Simulation summary

Ba3ScTe5 [P63/mcm] was studied in HSE06 with spin–orbit coupling, where its S (undoped, 300 K) equals 1 μV K⁻¹.

Within r²SCAN, a neutral V_{Ru} center in double perovskite strontium yttrium ruthenate (under ruthenium-rich conditions) (remark: ends as Y on Ru's site beside a vacancy of Y) is found to have a formation energy of 9.16 eV.

Electrons in Ca3W2N6 [I4/mmm] was studied in r²SCAN with spin–orbit coupling (remark: The undoped crystal's own electrons and holes change the coefficient by 10 μV/K or more up to 10²⁰ per cm³ at 300 K, up to 10²¹ at 600 K and up to 10²¹ at 900 K, and the second set's often at heavier doping and lower temperature too. Those values, of which some even have their sign reversed, hang on the overlap, and on giving electrons and holes the same relaxation time. r2SCAN can close a real gap. HSE06 gives these bands no gap), where its Seebeck coefficient α for a doping density of 1e+20/cm³ at room temperature equals 2 μV K⁻¹.

Ba2NiIrSi2 [P-4m2] was studied in r²SCAN+rVV10, where its principal component of the electric field gradient at the iridium site equals -4.05 ×10²¹ V/m², its η of the EFG at Ir equals 0.00, its magnitude of CQ(Ir) equals 79.9 MHz and its highest pure quadrupole resonance frequency of iridium equals 40.0 MHz.

Sr2PdAuAl4 [Amm2] was studied in r²SCAN, where its magnitude of CQ(Au) equals 217 MHz and its highest pure quadrupole resonance frequency of gold equals 119 MHz.

Interstitial O in Ga2GeO5 [Cmcm] (in the growth that favours it most) was studied in r²SCAN with HSE06 band edges, where its energy of formation for net charge +3 with the electron chemical potential at the VBM equals -0.41 eV and its energy of formation for net charge +2 with the electron chemical potential at the VBM equals 0.50 eV.

VFeB4 [P6/mmm] was studied in r²SCAN with spin–orbit coupling, where its orbital contribution to the Fe magnetic moment with spins oriented along the c axis equals 0.036 Bohr magnetons and its orbital moment μL of Fe with magnetisation parallel to [120] equals 0.026 Bohr magnetons.

Cl on O's site in Hf3O3N2 [Cm] (site 2a at 0.81 0 0.32, in the growth that favours it most) was studied in r²SCAN with HSE06 band edges, where its energy of formation for net charge +1 with the electron chemical potential at the VBM equals -0.99 eV, its energy of formation for net charge 0 with the electron chemical potential at the VBM equals 2.48 eV and its energy of formation for net charge -1 with the electron chemical potential at the VBM equals 6.16 eV.

Within r²SCAN, V2CoPt3 [Cmmm] is found to have a principal component of the electric field gradient at the cobalt site of 1.02 ×10²¹ V/m² and a η of the EFG at Co of 0.53.

Cs3CuHg2Cl9 [P-3m1] was studied in HSE06, where its calculated Eg equals 1.10 eV.

Au3SbTe [R3m] was studied in r²SCAN+rVV10, where its principal component of the electric field gradient at the gold site equals -41.3 ×10²¹ V/m², its η of the EFG at Au equals 0.00, its magnitude of CQ(Au) equals 547 MHz and its highest pure quadrupole resonance frequency of gold equals 273 MHz.

ZnTi2O2(PO4)2 [Fdd2] was studied in r²SCAN, where its root-mean-square displacement of Zn along one axis at 298 K equals 0.108 Å, its root-mean-square displacement of Ti along one axis at 298 K equals 0.074 Å, its root-mean-square displacement of P along one axis at 298 K equals 0.078 Å and its root-mean-square displacement of O along one axis at 298 K equals 0.107 Å.

As on Ta's site in B-Ta2O5 [C2/c] (in the growth that favours it most) was studied in r²SCAN with HSE06 band edges, where its energy of formation for net charge +2 with the electron chemical potential at the VBM equals 0.58 eV and its energy of formation for net charge +1 with the electron chemical potential at the VBM equals 0.97 eV.

A Ti_{Al} center in α-aluminum oxide [R-3c] (at the chemical potential limit most favorable to the defect) was studied in r²SCAN with HSE06 band edges, where its defect formation enthalpy with the Fermi energy at midgap equals 0.56 eV.

Within HSE06 with spin–orbit coupling, electrons in Sr3SbBO3 [P63/mmc] is found to have a Seebeck coefficient α for a doping density of 1e+18/cm³ at 600 K of -672 μV K⁻¹, a Seebeck coefficient α for a doping density of 1e+19/cm³ at 600 K of -474 μV K⁻¹, a Seebeck coefficient α for a doping density of 1e+20/cm³ at 600 K of -280 μV K⁻¹ and a Seebeck coefficient α for a doping density of 1e+21/cm³ at 600 K of -115 μV K⁻¹.

Within r²SCAN+U, CsNiIrF6 [Imma] is found to have a principal component of the electric field gradient at the iridium site of 11.9 ×10²¹ V/m², a η of the EFG at Ir of 0.04, a magnitude of CQ(Ir) of 236 MHz and a highest pure quadrupole resonance frequency of iridium of 118 MHz.

The 197Au Mössbauer spectrum of La4AuGeN [Cmcm] was studied in r²SCAN, where its gold quadrupole splitting Δ equals 6.19 mm/s, its principal component of the electric field gradient at the gold site equals 58.4 ×10²¹ V/m² and its η of the EFG at Au equals 0.04.

An Al_{Ti} center in BaMg3TiN4 [Cm] (at the chemical potential limit most favorable to the defect) was studied in r²SCAN with HSE06 band edges (remark: further charges may be stable), where its defect formation enthalpy with the Fermi energy at midgap equals 0.31 eV.

Ca6Al2O [C2/m] was studied in r²SCAN, where its plasma frequency equals 0.79 eV, its √⟨v_F²⟩ equals 2.54 ×10⁵ m/s, its ρλ equals 229 ×10⁻¹⁶ Ω m², its lowest Drude plasma frequency equals 0.71 eV, its maximum plasma frequency equals 0.91 eV and its product of bulk resistivity and mean free path (ρ0λ) along the optimal axis equals 161 ×10⁻¹⁶ Ω m².

Within r²SCAN+rVV10 shifted to the HSE06 gap, KZnNpS3 [Cmcm] is found to have an absorption coefficient at 589 nm from direct transitions of 6.6 per μm.

Within r²SCAN+rVV10, K2Na2HgSb2 [R-3m] is found to have a principal component of the electric field gradient at the mercury site of -65.4 ×10²¹ V/m², a η of the EFG at Hg of 0.00, a magnitude of CQ(Hg) of 612 MHz and a highest pure quadrupole resonance frequency of mercury of 306 MHz.

Sr3Ru(CN)3 [P63/m] was studied in r²SCAN, where its calculated Eg equals 0.32 eV.

Within HSE06 with spin–orbit coupling, holes in zinc oxide (ZnO) [P63mc] is found to have a peak τ-scaled power factor σS²/τ at room temperature of 12 ×10¹⁰ W/(m K² s), a peak τ-scaled power factor σS²/τ at 600 K of 33 ×10¹⁰ W/(m K² s) and a peak τ-scaled power factor σS²/τ at 900 K of 53 ×10¹⁰ W/(m K² s).

Within r²SCAN with spin–orbit coupling, SrFe2B6 [Immm] is found to have an orbital moment μL of Fe for spins parallel to [0 −0.62 1] of 0.018 Bohr magnetons and an orbital moment of Fe for a-axis magnetisation of 0.030 Bohr magnetons.

Fe4Rh3Pd2 [C2/m] was studied in r²SCAN with spin–orbit coupling, where its magnetocrystalline anisotropy coefficient equals 0.11 MJ/m³, its magnetic anisotropy ΔE equals 0.020 meV per magnetic atom, its anisotropy field equals 0.17 T, its hardness parameter κ equals 0.24 and its upper limit of the energy product equals 188 kJ/m³.

A Pt_{i} center in amorphous O0.6667Ti0.3333 (⟨…⟩ over sites) was studied in HSE06 (remark: this method missed its lab check; a learned potential made the glass; only 2 of 6 sites gave a value), where its E_vert(+4→+3) referenced to the valence band maximum equals 3.02 eV and its vertical charge transition level below the CBM, charge +4 to +3 equals 1.25 eV.

Within r²SCAN+rVV10, Rb3Ce2PuS6 [C2/m] is found to have an average atomic basin volume of rubidium from Bader analysis of 28.1 Å^3, an average atomic basin volume of cerium from Bader analysis of 20.7 Å^3, an average atomic basin volume of plutonium from Bader analysis of 21.1 Å^3 and an average atomic basin volume of sulfur from Bader analysis of 33.9 Å^3.

MnNi2Zn2 [C2/m] was studied in r²SCAN with spin–orbit coupling, where its magnetocrystalline anisotropy coefficient equals 0.044 MJ/m³, its magnetic anisotropy ΔE equals 0.017 meV per magnetic atom, its anisotropy field equals 0.14 T, its hardness parameter κ equals 0.29 and its upper limit of the energy product equals 73 kJ/m³.

Within r²SCAN, LaNiZnSn2 [P4/nmm] is found to have a shear modulus G of 24.3 GPa, a Young's modulus E of 66.6 GPa, a Poisson ratio of 0.37 and a universal anisotropy index (5G_V/GR + KV/KR − 6) of 1.8.

Within r²SCAN+U+rVV10, Cs2Hg2NiBr8 [C2/m] is found to have a spacing between the uppermost valence band and the next one of like spin of 0.30 eV.

Within HSE06 with spin–orbit coupling, CdBeTe2 [Pmn21] is found to have a σa/τ (undoped, 900 K) of 1.3e-05 ×10¹⁸ per Ω m s, a ratio of b-axis electrical conductivity to relaxation time at 900 K without doping of 1.2e-05 ×10¹⁸ per Ω m s and an intrinsic c-axis conductivity normalised by the relaxation time τ at 900 K of 4.9e-06 ×10¹⁸ per Ω m s.

Within r²SCAN, the Pd3B/InAlAs2(110) interface is found to have an interfacial energy σ of 0.30 J/m2.